Computed values

* MnPtSe2S2 [P2/m]: SCAN+rVV10 (remark: not the ground state; doubtful: the cell and its end members may not have kept one structure) ΔE_mix vs. P2/m MnPtSe4 and P2/m MnPtS4 7.732 meV/atom